Calculated properties

According to HSE06, F_{O}-V_{Al} in rhombohedral LAO (remark: the host may rearrange around F_O–v_Al(+2); a level of F_O–v_Al may be missing; shallow levels aren't counted) has a most positive stable charge state of 2 e.